crystal	symmetry	case	functional	remark	E_form [eV per atom]	expt.
LaNbO₄ (lanthanum orthoniobate)	P-4m2, #115	-	PBE	-	-2.79	-
WNi	R-3m	-	WC	doubtful: it includes the strain energy of another functional's geometry	0.22	-
Ti₅C₂N₃	C2/m, #12	-	LAK	doubtful: it includes the strain energy of another functional's geometry	-1.51	-
Mg₃Zn₂Cd₃S₈	Pm, #6	-	PET-OMat-S (machine-learned potential)	-	-0.97	-
TlGaPAs	R3m, #160	-	r2SCAN+D3(BJ)	doubtful: it includes the strain energy of another functional's geometry	-0.14	-
InGa3Al2As6	Cm	-	revTPSS	doubtful: it includes the strain energy of another functional's geometry	-0.32	-
HgZn3Se2Te2	Pmm2	-	PBEsol	-	-0.41	-
Pt₂Ru₂GeSi₃	Pm, #6	-	PBEsol	-	-0.61	-
Ba₃Hf₂Te₇	I4/mmm, #139	-	r2SCAN+D3(BJ)-ATM	-	-1.43	-
TiReS₃Se	P3m1, #156	-	PBE+D3(BJ)	-	-0.77	-
Sn₂Si	Imm2, #44	-	PET-OMAD-S (machine-learned potential)	-	0.11	-
LaYPt4Ge4	P4mm	-	PBEsol	-	-0.95	-
HfZrO₄ (hafnium zirconate)	Cmmm, #65	-	vdW-DF-cx	-	-3.66	-
SnWO₅	Pm, #6	-	PBE	doubtful: it includes the strain energy of another functional's geometry	-1.72	-
Ta₂AsP	P-6m2, #187	-	PBEsol	-	-0.81	-
Na₃SbTe₄	Pm-3m, #221	-	PET-OMat-S (machine-learned potential)	-	-0.22	-
Zr2Ga3Al3	I-4m2	-	PBEsol	-	-0.54	-
CrMn₂GaN	P4/mmm, #123	P4/mmm atomic arrangement with 33% mixed pairs	SevenNet-l3i5 (machine-learned potential)	-	-0.36	-
InGa₅P₃As₃	P3m1, #156	-	PBE	-	-0.34	-
Cd₂MgBr₆	P-3m1, #164	-	PET-OMAD-S (machine-learned potential)	-	-0.96	-
ScInN₂	C2/m, #12	-	PBE	-	-0.75	-
PbZn2PAs	P4mm	-	LDA	doubtful: it includes the strain energy of another functional's geometry	0.06	-
Sn₃C₂Ge	P3m1, #156	-	LDA	-	0.81	-
LiAlPCl	P6₃mc, #186	-	PET-MAD-S 1.6 (machine-learned potential)	-	-0.35	-
CoAl₃	Pm-3m, #221	-	SCAN	doubtful: it includes the strain energy of another functional's geometry	-0.21	CoAl3 (phase not stated): formation enthalpy = -36.4 kcal/mol, or -0.395 eV/atom (298 K)
Ti₂WCN₂	Imm2, #44	-	PBEsol	-	-1.16	-
Zr3TiO8	I-42m	-	PBEsol	-	-3.44	-
rutile hafnium dioxide	P4₂/mnm, #136	-	TPSS	doubtful: it includes the strain energy of another functional's geometry	-3.57	HfO2 (monoclinic, P21/c): formation enthalpy = -1144.7 kJ/mol, or -3.9547 eV/atom (298 K)
Pb₂SSe	P4/mmm, #123	-	PBE	-	-0.55	-
HfTiVN₃	I4mm, #107	-	PBE	doubtful: it includes the strain energy of another functional's geometry	-1.45	-
HfTiSi₂	Cmmm, #65	-	LDA	-	-0.58	-
Ca₂BiNbO₆	Amm2, #38	-	r2SCAN+rVV10	-	-2.58	-